{"compound": "HgCd6S5Se2", "space_group": "R3m", "system": "neutral vacancy on the S sublattice (V_S) (site 3 of 5), 42-atom cell, from the pure elements", "method": "DFT-HSE06", "remark": "doubtful: it includes the strain energy of another functional's geometry", "E_f [eV]": 3.1}
{"compound": "double perovskite Ba2CdWO6", "space_group": "Fm-3m", "system": "neutral O vacancy, 30-atom cell, from the pure elements", "method": "DFT-PBEsol", "E_f [eV]": 4.2}
{"compound": "InMn2CuSe4", "space_group": "I-42m", "system": "neutral Mn on the Se site (Mn_Se), 32-atom cell, from the pure elements", "method": "optPBE-vdW", "remark": "doubtful: it includes the strain energy of another functional's geometry", "E_f [eV]": 2.8}
{"compound": "InNi5V", "space_group": "P4/mmm", "system": "neutral vacancy on the Ni sublattice (v_Ni) (12-fold site), 28-atom cell, from the pure elements", "method": "PET-OMat-S (machine-learned potential)", "E_f [eV]": 1.9}
{"compound": "double perovskite BiNaCs2Cl6", "system": "neutral vacancy on the Cl sublattice (V_Cl), 30-atom cell, from the pure elements", "method": "SevenNet-l3i5 (machine-learned potential)", "E_f [eV]": 2.0}
{"compound": "Pb3La5Se", "space_group": "P6_3/mcm", "system": "neutral C interstitial (C_i), 36-atom cell, from the pure elements", "method": "r²SCAN+SOC", "remark": "doubtful: it includes the strain energy of another functional's geometry", "E_f [eV]": 1.3}
{"compound": "ZrCs2O3", "space_group": "Cmcm", "system": "neutral vacancy on the O sublattice (V_O) (3-fold site), 36-atom cell, from the pure elements", "method": "DFT-HSE06", "remark": "doubtful: it includes the strain energy of another functional's geometry", "E_f [eV]": 5.7}
{"compound": "Al6CuTa", "space_group": "P4/mmm", "system": "neutral vacancy on the Al sublattice (V_Al) (next to 8 Al and 4 Cu), 32-atom cell, from the pure elements", "method": "DFT-r2SCAN", "E_f [eV]": -0.2}